Simulation summary

Calculations on tetragonal PtMg [P4/mmm, #123] with DFT (r2SCAN) yield a ρ of 11.79 g/cc, an E_compound − E_competing phases of -99 meV atom⁻¹, a cohesive energy per atom of 4.61 eV per atom and an electronic DOS g(EF) of 0.20 per eV per atom.

With r²SCAN+rVV10, we obtain for triclinic Sn3O4F4 [P-1, #2] a ρ of 5.94 g/cc and a cohesive energy per atom of 4.55 eV per atom.

Calculations on chalcopyrite SnBeAs2 [I-42d, #122] with DFT (r2SCAN) yield a ρ of 5.18 g/cc and a cohesive energy per atom of 3.45 eV per atom.

Calculations on chalcopyrite InLiTe2 with DFT (r2SCAN) yield a ρ of 4.69 g/cc, an E_compound − E_competing phases of -39 meV atom⁻¹ and a cohesive energy per atom of 2.91 eV per atom. Experiment gives it a density of 4.87 g/cm³ (tetragonal).

With DFT (r2SCAN), we obtain for tetragonal Bi2MgLa4 [I-42d, #122] a ρ of 6.79 g/cc, an E_compound − E_competing phases of 135 meV atom⁻¹, a cohesive energy per atom of 3.82 eV per atom and an electronic DOS g(EF) of 0.95 per eV per atom.

With r²SCAN+rVV10, we obtain for cubic PbSr3TeSe3 [Pm-3m, #221] a ρ of 5.45 g/cc and a cohesive energy per atom of 4.28 eV per atom.

With DFT (r2SCAN), we obtain for orthorhombic Al3ZnIr4 [Pmmm, #47] a ρ of 14.16 g/cc, an E_compound − E_competing phases of 7 meV atom⁻¹, a cohesive energy per atom of 5.98 eV per atom and an electronic DOS g(EF) of 0.14 per eV per atom.

Calculations on hexagonal Ta7Ni3O19 [P63/m, #176] with DFT (r2SCAN) yield a ρ of 8.59 g/cc, an E_compound − E_competing phases of 122 meV atom⁻¹ and a cohesive energy per atom of 6.89 eV per atom.

With DFT (r2SCAN), we obtain for NaTaS2 [P63/mmc] a ρ of 6.33 g/cc, an E_compound − E_competing phases of 9 meV atom⁻¹ and a cohesive energy per atom of 5.10 eV per atom.

Calculations on L10 PtCo [P4/mmm, #123] with DFT (r2SCAN) yield a ρ of 15.79 g/cc, an E_compound − E_competing phases of 3 meV atom⁻¹, a cohesive energy per atom of 5.34 eV per atom and an electronic DOS g(EF) of 0.70 per eV per atom. Experimentally, PtCo (phase not stated) has a density of 15.74 g/cm³ (annealed, partially ordered).

Calculations on gunningite (ZnSO4·H2O) with DFT (r2SCAN) yield a ρ of 3.37 g/cc, an E_compound − E_competing phases of -26 meV atom⁻¹ and a cohesive energy per atom of 4.02 eV per atom. Experiment gives it a density of 3.321 g/cm³ (gunningite, calculated from X-ray cell).

With DFT-PBEsol, we obtain for rhombohedral Zr19Te20 [R3m, #160] a ρ of 7.71 g/cc, an E_compound − E_competing phases of 25 meV atom⁻¹ and an electronic DOS g(EF) of 0.22 per eV per atom.

With DFT (r2SCAN), we obtain for hexagonal CuIr2B [P-6m2, #187] a ρ of 16.00 g/cc, a cohesive energy per atom of 6.20 eV per atom and an electronic DOS g(EF) of 0.425 per eV per atom.

With DFT (r2SCAN), we obtain for Ti2Ru3Sb [P-3m1] a ρ of 9.56 g/cc, an E_compound − E_competing phases of 51 meV atom⁻¹, a cohesive energy per atom of 5.74 eV per atom and an electronic DOS g(EF) of 0.60 per eV per atom.

Calculations on NaSc6N2 [P-3m1] with DFT (r2SCAN) yield a ρ of 3.04 g/cc, an E_compound − E_competing phases of 58 meV atom⁻¹, a cohesive energy per atom of 4.79 eV per atom and an electronic DOS g(EF) of 0.46 per eV per atom.

With r²SCAN+U+rVV10, we obtain for Co3Si4O10(OH)2 [P-1] a ρ of 3.56 g/cc and an E_compound − E_competing phases of -23 meV atom⁻¹.

Calculations on hexagonal Ca2SrSbBO3 [P63/mmc, #194] with DFT (r2SCAN) yield a ρ of 3.75 g/cc and a cohesive energy per atom of 5.48 eV per atom.

Calculations on orthorhombic MoV2HfO10 [Pmn21, #31] with r²SCAN+rVV10 yield a ρ of 3.82 g/cc, an E_compound − E_competing phases of 28 meV atom⁻¹ and a cohesive energy per atom of 6.30 eV per atom.

With DFT (r2SCAN), we obtain for Ni2GaSi2 [I4/mmm] a ρ of 6.59 g/cc, an E_compound − E_competing phases of 286 meV atom⁻¹, a cohesive energy per atom of 4.43 eV per atom and an electronic DOS g(EF) of 0.34 per eV per atom.

Calculations on tetragonal BiYO4 [I41/amd, #141] with DFT (r2SCAN) yield a ρ of 7.97 g/cc, an E_compound − E_competing phases of 135 meV atom⁻¹ and a cohesive energy per atom of 5.03 eV per atom.

Calculations on orthorhombic ordered Ga0.75Al0.25N [Pmn21, #31] with DFT (r2SCAN) yield a ρ of 5.45 g/cc and a cohesive energy per atom of 4.80 eV per atom.

Calculations on tetragonal Pb2Rh [I4/mcm, #140] with DFT (r2SCAN) yield a ρ of 12.93 g/cc, an E_compound − E_competing phases of 13 meV atom⁻¹, a cohesive energy per atom of 3.80 eV per atom and an electronic DOS g(EF) of 0.49 per eV per atom.

Calculations on tetragonal Al2CuPN4 [I-42m, #121] with DFT (r2SCAN) yield a ρ of 4.26 g/cc, an E_compound − E_competing phases of -46 meV atom⁻¹ and a cohesive energy per atom of 5.21 eV per atom.

With DFT (r2SCAN), we obtain for tetragonal Zr2SiPSe2 [P-4m2, #115] a ρ of 5.46 g/cc, an E_compound − E_competing phases of 27 meV atom⁻¹, a cohesive energy per atom of 5.36 eV per atom and an electronic DOS g(EF) of 0.22 per eV per atom.

Calculations on tetragonal GaKS2 [I-42d, #122] with r²SCAN+rVV10 yield a ρ of 2.92 g/cc, an E_compound − E_competing phases of 56 meV atom⁻¹ and a cohesive energy per atom of 3.72 eV per atom.

Calculations on tetragonal ordered GaSb0.25As0.75 [I-42m, #121] with r²SCAN+rVV10 yield a ρ of 5.43 g/cc and a cohesive energy per atom of 3.38 eV per atom.

Calculations on monoclinic WHfSe4Cl2 [C2, #5] with r²SCAN+rVV10 yield a ρ of 6.56 g/cc, an E_compound − E_competing phases of 27 meV atom⁻¹ and a cohesive energy per atom of 4.73 eV per atom.

Calculations on trigonal Ni3Y [P3m1, #156] with DFT (r2SCAN) yield a ρ of 7.79 g/cc, an E_compound − E_competing phases of 35 meV atom⁻¹, a cohesive energy per atom of 4.83 eV per atom and an electronic DOS g(EF) of 0.79 per eV per atom.

With r²SCAN+rVV10, we obtain for tetragonal GaOF [I-42d, #122] (spin-unpolarized) a ρ of 5.42 g/cc and a cohesive energy per atom of 4.71 eV per atom.

With DFT (r2SCAN), we obtain for U3Si [I4/mcm] a ρ of 16.19 g/cc, an E_compound − E_competing phases of 6 meV atom⁻¹, a cohesive energy per atom of 5.52 eV per atom and an electronic DOS g(EF) of 1.56 per eV per atom. Experiment gives it a density of 15.58 g/cm³ (body-centered tetragonal, X-ray diffraction).

Calculations on rhombohedral ZnNi2Ge3 [R3m, #160] with DFT (r2SCAN) yield a ρ of 7.48 g/cc, an E_compound − E_competing phases of 28 meV atom⁻¹, a cohesive energy per atom of 3.90 eV per atom and an electronic DOS g(EF) of 0.33 per eV per atom.

With DFT (r2SCAN), we obtain for LuZrCo2Si2 [P21/m] a ρ of 7.96 g/cc, an E_compound − E_competing phases of -5 meV atom⁻¹, a cohesive energy per atom of 5.57 eV per atom and an electronic DOS g(EF) of 0.23 per eV per atom.